GW (G₀W₀@PBE) run on monoclinic WMoO4 (Cm, no. 8) finished: calculated energy gap = 1.51 eV
LDA run on In2TeSe, atomically thin sheet, -1% in-plane uniaxial strain perpendicular to the shortest lattice vector finished: calculated energy gap = 1.06 eV
PBE run on PtNi2Si6 (I4/mmm), at 4.5 GPa finished: calculated energy gap = 0.00 eV
GW (G₀W₀@PBE) run on tetragonal HfTiO4 (P-4m2, no. 115) finished: calculated energy gap = 3.85 eV [observed: HfTiO4 (orthorhombic, Pbcn): optical gap = 3.42 eV (film, annealed, indirect allowed transition, XPS Hf:Ti 0.38:0.62, optical absorption)]
LDA run on rhombohedral YAl3N4 (R-3m, no. 166) finished: calculated energy gap = 0.41 eV
LDA run on orthorhombic PtNiSi2 (Pmn21, no. 31), -2.4% (001) biaxial strain, out-of-plane dimension fixed finished: calculated energy gap = 0.00 eV
vdW-DF-C09 run on orthorhombic Ge2ZrTiO6 (Pmm2, no. 25) finished: calculated energy gap = 1.54 eV
PBE run on orthorhombic K2CuAs (Cmcm, no. 63), under biaxial strain of -0.75% in the (001) plane finished: calculated energy gap = 1.04 eV